Q: What does HSE06 give for a Cu interstitial defect in low quartz (silica) (charge +2, spin 1/2, about C1 symmetry, nucleus: O with 2 Si at 1.65 to 1.67 Å and 1 Cu at 2.23 Å, 2.23 Å from the atom with the most spin)?
A: The smallest-magnitude principal value of the ¹⁷O hyperfine tensor is -15.3 MHz, the ¹⁷O principal hyperfine coupling constant (middle by magnitude) is -15.3 MHz, the ¹⁷O HFC principal value Aii (greatest in magnitude) is -37.4 MHz and the core correction A1c to the ¹⁷O Fermi-contact hyperfine coupling is 5.30 MHz.